Computed values

Within PBE, U2AsN2 in P-3m1 is found to have a net magnetization of 0.6 μB/atom. Within r²SCAN, P2PdRhY in I-4m2 is found to have an elastic shear modulus of 35 GPa and an elastic modulus (E) of 97 GPa.